{"formula": "SSeTe4Zn6", "sg": "C2, No. 5", "xc": "DFT-PBEsol", "average distance between Se and its 4 nearest neighbours [Å]": 2.479, "average distance between S and its 4 nearest neighbours [Å]": 2.374}
{"formula": "Ti4C2Te3Se", "sg": "Amm2", "xc": "rev-vdW-DF2", "average distance between Se and its 4 nearest neighbours [Å]": 2.613}
{"formula": "La2OSe2", "sg": "P2_1/c, No. 14", "xc": "DFT-PBEsol", "average distance between Se and its 4 nearest neighbours [Å]": 3.027}
{"formula": "Cd3Se2Te2Zn", "sg": "Amm2, No. 38", "xc": "DFT-r2SCAN", "average distance between Se and its 4 nearest neighbours [Å]": 2.642}
{"formula": "Cd2MgSe3TeZn", "sg": "P1, No. 1", "xc": "DFT-PBEsol", "average distance between Se and its 4 nearest neighbours [Å]": 2.581}
{"formula": "CdS4Se2Zn5", "sg": "Cm, No. 8", "xc": "DFT-PBEsol", "average distance between Se and its 4 nearest neighbours [Å]": 2.474}
{"formula": "AgGaMg2S2Se2", "sg": "Pmn2_1, No. 31", "xc": "DFT-r2SCAN", "average distance between Se and its 4 nearest neighbours [Å]": 2.558}
{"formula": "Na4SeSO8", "sg": "F222", "xc": "DFT (LDA)", "average distance between Se and its 4 nearest neighbours [Å]": 1.648}
{"formula": "Mg4SeTe7Zn4", "sg": "Pm, No. 6", "xc": "DFT-PBE", "average distance between Se and its 4 nearest neighbours [Å]": 2.585, "average distance between Te and its 4 nearest neighbours [Å]": 2.748}